Within r2SCAN on a learned potential's geometries, one fluorine atom introduced into the amorphous Ta4N5 structure (averaged over cells) (remark: an unconverged hop may be higher; a learned potential made the glass) is found to have a mean hop length along the easiest endless path of 1.8 Å. Within r2SCAN on a learned potential's geometries, one hydrogen atom introduced into the amorphous W2N structure (averaged over cells) (remark: a learned potential made the glass) is found to have a mean hop length along the easiest endless path of 1.4 Å. Within r2SCAN on a learned potential's geometries, one hydrogen atom introduced into the amorphous Ta50N32O18 structure (averaged over cells) (remark: a learned potential made the glass) is found to have a mean hop length along the easiest endless path of 1.6 Å. an extra C atom in amorphous Ru50Ta50 (mean over cells) was studied in r2SCAN on a learned potential's geometries (remark: a learned potential made the glass), where its mean hop length along the easiest endless path equals 1.5 Å. one carbon atom introduced into the amorphous Ta2N structure (averaged over cells) was studied in r2SCAN on a learned potential's geometries (remark: an unconverged hop may be higher; a learned potential made the glass), where its mean hop length along the easiest endless path equals 1.5 Å. Within r2SCAN on a learned potential's geometries, one oxygen atom introduced into the amorphous Ti42Si8N50 structure (averaged over cells) (remark: a learned potential made the glass) is found to have a mean hop length along the easiest endless path of 1.4 Å. one nitrogen atom introduced into the amorphous Ta4N5 structure (averaged over cells) was studied in r2SCAN on a learned potential's geometries (remark: an unconverged hop may be higher; exchange with the host's own atoms wasn't searched, and may be easier; a learned potential made the glass), where its mean hop length along the easiest endless path equals 1.4 Å. one chlorine atom introduced into the amorphous Ti42Si8N50 structure (averaged over cells) was studied in r2SCAN on a learned potential's geometries (remark: a learned potential made the glass), where its mean hop length along the easiest endless path equals 1.4 Å.